DFT results

According to DFT (r2SCAN), CrMo8 (I4/mmm) (biaxially strained by +1% in the (001) plane) has a strain along the (001) plane normal of -0.601 %.

According to DFT (r2SCAN), Al3N2As (I-4m2) (-1.5% biaxial strain in the (001) plane) has a strain along the (001) plane normal of 2.343 %.

At the DFT (PBEsol) level, CoHf5Os4 (P4/mmm) (biaxially strained by +3% in the (001) plane) shows a strain along the (001) plane normal of -1.727 %.

At the DFT (r2SCAN) level, BaAl4 (I4/mmm) (+1.5% biaxial strain in the (001) plane) shows a strain along the (001) plane normal of -0.864 %.

At the DFT (r2SCAN) level, Pd3V (Pm-3m) (biaxially strained by +1% in the (001) plane) (remark: doubtful: the run may have ended in a false, metastable or unconverged electronic or spin state) shows a strain along the (001) plane normal of -1.243 %.

According to DFT (PBEsol), Al3FeMn2 (P4/mmm) (biaxially strained by +1% in the (001) plane) has a strain along the (001) plane normal of -1.171 %.

According to hybrid DFT (HSE06), ZnAc2O4 (I4/mmm) (+0.5% biaxial strain in the (001) plane) has a strain along the (001) plane normal of -0.410 %.

According to DFT (r2SCAN), La5PSb4 (I4/mmm) (biaxially strained by +3.6% in the (001) plane) has a strain along the (001) plane normal of -0.959 %.

At the DFT (r2SCAN) level, O11Sb4Ta2 (P-1) (biaxially strained by +3% in the (001) plane) shows a strain along the (001) plane normal of -1.713 %.

According to hybrid DFT (HSE06), chalcopyrite CuAlS2 (I-42d) (+1% biaxial strain in the (001) plane) has a strain along the (001) plane normal of -1.206 %.

At the DFT (r2SCAN) level, Ge2NbSc2Ti (P-4m2) (biaxially strained by -1.5% in the (001) plane) shows a strain along the (001) plane normal of 0.882 %.

At the DFT (r2SCAN) level, Al4MoNi5 (P4/mmm) (biaxially strained by +0.5% in the (001) plane) shows a strain along the (001) plane normal of -0.714 %.

According to r²SCAN+D3(BJ), Hf3Te2 (I4/mmm) (biaxially strained by +2.4% in the (001) plane) has a strain along the (001) plane normal of -1.503 %.

At the DFT (r2SCAN) level, Zr5NiZn4 (P4/mmm) (+1.6% biaxial strain in the (001) plane) shows a strain along the (001) plane normal of -2.051 %.

At the DFT (r2SCAN) level, ZrIrGa5 (P4/mmm) (+1% biaxial strain in the (001) plane) shows a strain along the (001) plane normal of -0.811 %.

At the DFT (r2SCAN) level, CsRbK2Sr4Bi4 (I4mm) (+0.8% biaxial strain in the (001) plane) shows a strain along the (001) plane normal of -0.726 %.

At the DFT (PBEsol) level, CrPt5 (P4/mmm) (+0.5% biaxial strain in the (001) plane) shows a strain along the (001) plane normal of -0.538 %.

According to DFT (PBEsol), CCrFe2Sn (P4/mmm) (biaxially strained by +2% in the (001) plane) has a strain along the (001) plane normal of -0.855 %.

At the DFT (r2SCAN) level, N2NbTa3Zr2 (P4mm) (biaxially strained by -0.8% in the (001) plane) shows a strain along the (001) plane normal of 0.756 %.

At the DFT (r2SCAN) level, CdH10K6Zn (I-42m) (biaxially strained by -2% in the (001) plane) shows a strain along the (001) plane normal of 1.373 %.

At the DFT (PBEsol) level, HfZrO4 (I41/a) (-1% biaxial strain in the (001) plane) shows a strain along the (001) plane normal of 0.451 %.

According to DFT (PBEsol), Co4EuP3 (P4/mmm) (biaxially strained by -1% in the (001) plane) has a strain along the (001) plane normal of 1.387 %.

According to DFT (r2SCAN), r-Al2Ti (biaxially strained by +1% in the (001) plane) has a strain along the (001) plane normal of -0.563 %.

According to DFT (PBEsol), Ti2Co3Al (P4/mmm) (-2.25% biaxial strain in the (001) plane) has a strain along the (001) plane normal of 2.947 %.